Calculations on a fluorine atom occupying an oxygen lattice site in ZnO (zinc(II) oxide) (most stable geometry for each charge state) with HSE (remark: not checked against measurements) yield a lowest principal value of the elastic dipole (positive if it expands the crystal) (charge +1, Fermi level at the valence band top) of 4.5 eV, a middle principal value of the elastic dipole (positive if it expands the crystal) (charge +1, Fermi level at the valence band top) of 5.9 eV and a highest principal value of the elastic dipole (positive if it expands the crystal) (charge +1, Fermi level at the valence band top) of 5.9 eV.
Calculations on MoCl5 adsorbed on a full inhibitor layer of acetylacetone (enol) (bound by Hacac → C5H7O2* + ½ H2; 2.7 per nm²) on bare tungsten(110) (1.48 nm² surface unit cell) with transition-state theory on r2SCAN+rVV10 (remark: not checked against measurements; the inhibitors move aside, over an unknown barrier; with estimated vibrations) yield a Arrhenius activation energy of molecular desorption (400 °C) of 1.62 eV, a log10 of the prefactor of molecular desorption in s⁻¹ (400 °C) of 18.7, a log10 of the rate constant of molecular desorption in s⁻¹ (250 °C) of 3.0, a log10 of the rate constant of molecular desorption in s⁻¹ (400 °C) of 6.5 and a log10 of the rate constant of molecular desorption in s⁻¹ (550 °C) of 8.7.